Calculated properties

- diamond cubic Si (Fd-3m, No. 227), interstitial rhenium, in its lowest form at each charge: hybrid DFT (HSE06) isotropic elastic dipole in charge state -1 with the Fermi level at the VBM (positive for lattice expansion) -1.1 eV